DFT results

Crystal; Case; Method; Remark; Quadrupole coupling C_Q of ¹⁷O [MHz]; Field-gradient asymmetry η
amorphous InGaZnO4; "O atom (of a hydroxyl; neighbours Ga at 1.90 Å (which has 4 O), In at 2.32 Å (6 O); H at 0.982 Å; 0.98 Å from the defect) at interstitial H (charge -1; as a hydroxyl; nearest metals Ga at 2.4 Å, Zn at 2.6 Å, In at 2.8 Å, Ga at 3.1 Å and Zn at 3.3 Å)"; LAK on r2SCAN geometries; "such values missed their lab check; a learned potential made the glass; metals trap two of the electrons, and in HSE06 such forms are almost never as stable as charge +1; includes a lasting rearrangement of the glass"; 7.06; 0.71